At the LDA level, the (001) facet of yttrium scandate (YScO₃) (space group Pnma) (10.8 Å slab) (remark: doubtful: it includes the strain energy of another functional's geometry) shows a surface energy per unit area of 1.7 J m⁻².

At the HSE06 level, Li on the Cu site in TaCo₄Cu (space group F4̄3m) (1 out of 4) (remark: doubtful: it includes the strain energy of another functional's geometry) shows a substitution energy E_sub of -0.3 eV.

According to r2SCAN, Zn on the Mg site (site 1 of 2) in Mg₂WMoO₆ (space group R3) (1 out of 8) (remark: doubtful: the average over energy may be far from the value at the Fermi level itself, and can even change the other way) has a density of electronic states g(E) within roughly 0.4 eV on either side of the Fermi level of 0.250 states/eV per atom.

According to LDA, a neutral Sr vacancy defect in SrPb₂SnTe₄ (space group P4/mmm) (32-atom host supercell, chemical potentials taken from the elemental phases) (remark: doubtful: it includes the strain energy of another functional's geometry) has a formation energy E_f of 5.2 eV.